Computed values

When chlorine-assisted abstraction BH3* + Cl* → BH2* + HCl* on Ru(0001) precovered with 5.9 Cl per nm² (in-plane cell area 1.02 nm²) is calculated with rev-vdW-DF2, the stretched B-H bond length in the TS geometry (bond breaking) is 1.63 angstrom, the hydrogen-chlorine distance in the activated complex (bond being formed) is 2.00 angstrom, the imaginary frequency of the transition state (magnitude, rigid slab) is 353 cm^-1, the Bader charge on the adsorbate in the transition state (net) is -0.28 e and the zero-point energy contribution to the forward activation barrier is -0.11 eV.

We ran rev-vdW-DF2 on iodine-assisted abstraction BH3* + I* → BH2* + HI* on Mo(110) precovered with 6.2 I per nm² (in-plane cell area 1.12 nm²) (remark: the barrier may be too high, as the path starts above the reactants' lowest state) and found that its stretched B-H bond length in the TS geometry (bond breaking) is 1.62 angstrom, its hydrogen-iodine distance in the activated complex (bond being formed) is 1.91 angstrom, its imaginary frequency of the transition state (magnitude, rigid slab) is 681 cm^-1, its Bader charge on the adsorbate in the transition state (net) is -0.94 e and its zero-point energy contribution to the forward activation barrier is -0.18 eV.